DFT results

interstitial H near the interface of Al2O3 on Al0.25Ga0.75N(0001), 2.1 Å into the amorphous Al2O3 from interface 2, the N face, (000-1), of Al0.25Ga0.75N against Al2O3, bonded to 1 O at charge +1, bonded to 2 Al at charge -1 | r2SCAN meta-GGA (remark: one site in one model; shallow levels aren't counted; its depth differs with its charge) | q(EF = E_VBM), Al0.25Ga0.75N: 1 e | lowest-energy charge state with the Fermi level at the Al0.25Ga0.75N CBM: -1 e
threefold-coordinated N with a dangling bond (bonded to two Si and one Ga) near Si3N4/Al0.25Ga0.75N interfaces on polar Al0.25Ga0.75N faces, d = 1.4 Å into a-Si3N4 from the metal-polar (0001) Al0.25Ga0.75N interface (#1) | TASK (remark: one site in one model; shallow levels aren't counted; the carrier is trapped on other atoms nearby) | q(EF = E_VBM), Al0.25Ga0.75N: 1 e | lowest-energy charge state with the Fermi level at the Al0.25Ga0.75N CBM: -1 e